Simulation summary

When CsBa₂Al₂F₁₁ [I4/mmm] is calculated with r2SCAN shifted to the HSE06 gap, the refractive index for 589 nm light polarised normal to the c axis is 1.46 and the refractive index along the c axis at 589 nm is 1.45.
When NbNiRh [Amm2] is calculated with r2SCAN, the elastic constant C11 is 294 GPa, the elastic constant C12 is 232 GPa, the elastic constant C13 is 166 GPa, the elastic constant C22 is 286 GPa, the elastic constant C23 is 209 GPa and the elastic constant C33 is 291 GPa.